Computed values

We ran r²SCAN on Mn₂NbAl (space group Fm3̄m, cubic) and found that its log moment slope with log volume is 1.25 and its hydrostatic bulk modulus is 100 GPa. When Gd₃Ru₂Ge₃ (space group Cmcm, orthorhombic) is calculated with r²SCAN, the log moment slope with log volume is -0.02 and the hydrostatic bulk modulus is 100 GPa. We ran r²SCAN on CrNiIr₂ (space group Pmmm, orthorhombic) and found that its log moment slope with log volume is 3.76 and its hydrostatic bulk modulus is 251 GPa. When VPd₂Pt (space group P4/mmm, tetragonal) is calculated with r²SCAN, the log moment slope with log volume is 1.52 and the hydrostatic bulk modulus is 197 GPa. We ran r2SCAN+rVV10 on Ba₇SbSe₅ (space group Cmcm, orthorhombic) and found that its log moment slope with log volume is 0.05 and its hydrostatic bulk modulus is 33.9 GPa. We ran r²SCAN on TaMnFeAl (space group F4̄3m, cubic) and found that its log moment slope with log volume is 1.05 and its hydrostatic bulk modulus is 149 GPa. We ran r²SCAN on Zr2V2Ru (space group I4/mmm) and found that its log moment slope with log volume is 2.60 and its hydrostatic bulk modulus is 133 GPa. We ran r²SCAN on AlCr₃VSe₈ (space group R3m, rhombohedral) and found that its log moment slope with log volume is 0.39 and its hydrostatic bulk modulus is 58.8 GPa. When CeRuSiH (space group P4/nmm) is calculated with r²SCAN, the log moment slope with log volume is 1.31 and the hydrostatic bulk modulus is 75.2 GPa. When AgRhTeO₆ (space group P3̄1c, trigonal) is calculated with r²SCAN, the log moment slope with log volume is 7.66 and the hydrostatic bulk modulus is 74.8 GPa. We ran r²SCAN on Ti5VAu2 (space group P-4m2) and found that its log moment slope with log volume is 3.20 and its hydrostatic bulk modulus is 144 GPa. When MnPd₃Au (space group C2/c, monoclinic) is calculated with r²SCAN, the log moment slope with log volume is 0.28 and the hydrostatic bulk modulus is 159 GPa. When half-Heusler NbCoSb is calculated with r²SCAN, the log moment slope with log volume is 0.73 and the hydrostatic bulk modulus is 166 GPa. We ran r²SCAN on NbVMn2 (space group Fm-3m) and found that its log moment slope with log volume is 2.33 and its hydrostatic bulk modulus is 96.8 GPa. When Mn₃Co₄Si (space group I4/mmm, tetragonal) is calculated with r²SCAN, the log moment slope with log volume is 0.25 and the hydrostatic bulk modulus is 219 GPa. When V3Ni4Pt4 (space group Immm) is calculated with r²SCAN, the log moment slope with log volume is 4.02 and the hydrostatic bulk modulus is 245 GPa.